Computed values

When a surface Ta atom (bonded to 10 Ta, and to C of the adsorbate; 0.1 Å above the adsorbate-free surface's top heavy atom) beside reacted acetic acid (split into C2H3O (on Ta) and OH (on Ta)) on bare (110)-oriented tantalum surface (coverage = 0.81/nm2) is calculated with r²SCAN+rVV10 (remark: other products may be lower), the shortest bond length Ta-Ta is 2.77 Å, the longest bond length Ta-Ta is 3.44 Å and the bond length Ta-C (to the adsorbate) is 2.29 Å.